non-crystalline InGaZnO4 formed by cooling at 270 kelvin per picosecond, O atom (neighbours Zn at 1.91 Å (which has 4 O), Zn at 1.95 Å (3 O), Zn at 2.05 Å (4 O), In at 2.23 Å (5 O); 2.68 Å from the defect) at an O vacancy (charge 0; the missing O was bonded to 2 In, 1 Ga and 1 Zn; nearest metals Ga at 1.6 Å, In at 1.9 Å, Zn at 2.0 Å, In at 2.3 Å and In at 3.6 Å) by r2SCAN with half a core hole (remark: such values missed their lab check; a learned potential made the glass) → shift of the onset of the O K-edge absorption (relative to the same atom without the defect) -0.22 eV, shift of the centroid of the O K-edge absorption (relative to the same atom without the defect) -0.15 eV
disordered RuO2/Ru(0001) with 3.8 OH nm⁻², a stand-in for ruthenium's native oxide, inhibitor layer of acetylacetone (enol) (bound by Hacac + OH* → C5H7O2* + H2O), 1.57 nm² cell by RPBE//r2SCAN+rVV10 (remark: r2SCAN+rVV10 missed its lab check on layers' densities and losses; its electronic state is in doubt; one patch of a glass that a learned potential made; sensitive to the site) → reaction energy per added molecule (from 0 to 0.6 per nm²) -0.13 eV, reaction energy per added molecule (from 0.6 to 1.3 per nm²) 0.72 eV, reaction energy per added molecule (from 1.3 to 1.9 per nm²) 0.65 eV, reaction energy per added molecule (from 1.9 to 2.5 per nm²) 0.93 eV, reaction energy per added molecule (from 2.5 to 3.2 per nm²) 2.50 eV
tetragonal (P42/nmc) HfO2:Mg with Mg at a cation-site fraction of 3.12% and compensating V_O at an O-site fraction of 1.56%, clamped to the polar phase's (001) plane at -2% biaxial strain, in its own lowest orientation, one quasi-random Hf31MgO63 cell by LDA (remark: the same calculation in r2SCAN+rVV10 missed its lab check) → energy relative to the polar Pca21 film 41.7 meV per formula unit
atomic F adsorbed on Al-terminated RuAl(100) precovered with 9.3 Al per nm², 1.07 nm² cell by rev-vdW-DF2 (remark: this method missed its lab check on clean surfaces) → adsorption energy (negative if bound) -5.52 eV, change in adsorption energy from the clean surface (positive if weaker) 0.41 eV